{"compound": "B substituting for Si at the Σ9 (221)[1-10] symmetric tilt grain boundary in fluorite CoSi2", "system": "0.79 solute atoms per nm²", "method": "RPBE", "remark": "not checked against measurements", "segregation energy from the same sort of site in bulk CoSi2 (negative if bound) at the most stable site [eV]": -1.03}